First-principles data

elementary step SiH3CH3* → SiH2CH3* + H* on CoSi2(111) (Si termination) with CH3 pre-adsorbed at 5.4 per nm², A = 1.12 nm²
functional: harmonic transition-state theory on optB88-vdW//rev-vdW-DF2
remark: the same calculation in rev-vdW-DF2 missed its lab check on clean surfaces' barriers; the surface itself rearranges; DFT didn't follow the whole path
log10 of the forward rate constant in s⁻¹ at 200 °C: 7.1
log10 of the forward rate constant in s⁻¹ at 300 °C: 7.9
log10 of the forward rate constant in s⁻¹ at 400 °C: 8.5
log10 of the reverse rate coefficient in s⁻¹ per surface site at 300 °C, for unit coverages of the reacting species: 2.2
log10 of the reactive sticking coefficient at 300 °C, neglecting site blocking by the layer: -3.3

amorphous 2:3:1 indium-gallium-zinc oxide, In atom (bonded to 6 O at 2.16 to 2.29 Å), melt-quench model no. 4, without defects
functional: r2SCAN with semicore states
remark: such values missed their lab check, which had only other elements; a learned potential made the glass
¹¹⁵In C_Q: -135 MHz

dinickel silicide [Pnma], Cd_i
functional: r2SCAN
remark: not checked against measurements; the whole cell distorts, so it may depend on the cell's size; it pushes an atom of Ni off its site
heat of solution of Cd from bulk cadmium: 5.29 eV

gaseous ICN, name: cyanogen iodide
functional: binary-encounter-Bethe (BEB) theory on G0W0 levels//ωB97X-D3(BJ)
remark: not checked against measurements
total electron-impact ionization cross section at 100 eV: 7.55 Å²
total electron-impact ionization cross section at 200 eV: 5.86 Å²
total electron-impact ionization cross section at 500 eV: 3.38 Å²
total electron-impact ionization cross section at 1000 eV: 2.03 Å²

hydroxylated α-Al2O3(0001), with 15.3 bridging OH per nm², Cl atom (bonded to 2 Al; accepting an H bond from O) of intact adsorbed Al2Cl6, coverage 0.73 per nm²
functional: HSE06 ΔSCF on r2SCAN+rVV10 geometries
remark: not checked against measurements; partly dissociated, with a bond stretched by over 18%
ΔE_B(Cl 2p3/2) relative to Cl bound to 2 Al in Al2Cl6(g): -4.40 eV

hydroxyl-covered hexagonal La2O3(0001) bearing 10.0 OH groups per square nanometer, C atom (in C6H18N3Ta; bonded to 3 H and N; one of 6 alike) of the adsorbed product of the step O-H* + O-Ta(NMe2)4* → (O)2Ta(NMe2)3* + HNMe2 (earlier: Ta(NMe2)5 binds at O-H and loses NMe2 as HNMe2), surface coverage 0.83 nm⁻²
functional: PBEsol ΔSCF on r2SCAN+rVV10 geometries
remark: not checked against measurements; one of several forms of this termination; the surface is metastable, as it has a lower form; the product may have lower forms; a little less sure, as it converged slowly
C 1s core-level shift referenced to C with 3 H neighbours and one N neighbour in Ta(NMe2)5 vapour: -1.61 eV

reaction RhO(Cp)* → Rh(Cp)* + O* on Rh(100)
functional: rev-vdW-DF2
remark: this method puts whole depositions too far uphill; a bond is so stretched that an adsorbate may be little more than its pieces
ΔE_rxn (species adsorbed separately): 0.05 eV

HCOOH* → HCOO* + H* on Ru(10-15) precovered with 5.9 C2H5/nm², A = 1.35 nm²
functional: rev-vdW-DF2
remark: not checked against measurements; the layer rearranges into a higher form than its reference, and a lower one may exist; the layer rearranges into a lower form than its reference; the layer has a lower arrangement that the search missed; the search may have missed a lower arrangement of the layer
ΔE_rxn (species adsorbed separately): -1.17 eV

zircon (ZrSiO4), Ir_Si
functional: DD-RSH-CAM
remark: spin-orbit coupling matters here, and is left out; less sure for a partly filled d or f shell
transition level ε(−/0) measured from the VBM: 4.62 eV
transition level ε(−/0) measured down from the CBM: 3.38 eV
transition level ε(2−/−) measured from the VBM: 5.78 eV
transition level ε(2−/−) measured down from the CBM: 2.22 eV
transition level ε(3−/2−) measured from the VBM: 6.28 eV
transition level ε(3−/2−) measured down from the CBM: 1.72 eV

β-Si3N4(0001) with NH2 and NH coverages of 6.0 and 6.0 nm⁻², band of the skeletal bend at Si bonded to C, N and two O (mixed with the skeletal bend at CH bonded to two C; the 3rd highest in wavenumber of 3 such; one mode per cell) at the reacting site after the step N-H* + SiPh(OMe)3 → N-SiPh(OMe)2* + MeOH, simulation cell of 1.5 nm²
functional: PBEsol
remark: such values missed their lab check in r2SCAN+rVV10; the product may have lower forms; less sure, as it couples to atoms that were held
ω_harm: 377 cm⁻¹

Al(CH3)3* → Al(CH3)2* + CH3* on F-precovered, Al-terminated Al3Ti(110) (15.0 F/nm²), A = 1.4 nm²
functional: optB88-vdW//rev-vdW-DF2
remark: the same calculation in rev-vdW-DF2 missed its lab check on clean surfaces' barriers; the layer has a lower arrangement that the search missed; the saddle has no imaginary mode on a rigid slab; the surface itself rearranges; may include a further rebuilding of the surface; any barrier to entering the layer is left out; the saddle is mainly another motion than the bond's breaking
E_TS relative to the gas-phase reactant: -0.30 eV

reaction Cu(hfac)(cod)* → Cu(CF3C(O)CC(CF3)O)(cod)* + H* on Al-terminated θ-CuAl2(001) precovered with 13.7 H per nm², 1.83 nm² cell, cod: 1,5-cyclooctadiene, hfac: hexafluoroacetylacetonate
functional: harmonic transition-state theory on r2SCAN+rVV10//rev-vdW-DF2
remark: the same calculation in rev-vdW-DF2 missed its lab check on clean surfaces' barriers; the surface itself rearranges; the layer rearranges into a higher form than its reference, and a lower one may exist; may include a further rebuilding of the surface; may be too fast, as any rise to the separated fragments isn't counted
log10 of the reactive sticking coefficient at 300 °C, neglecting site blocking by the layer: -6.4